r2SCAN+rVV10 run on Ti2CdBr4 (C2/m) finished: ⟨dNN⟩ (Cd site, 10-fold coordination) = 3.802 Å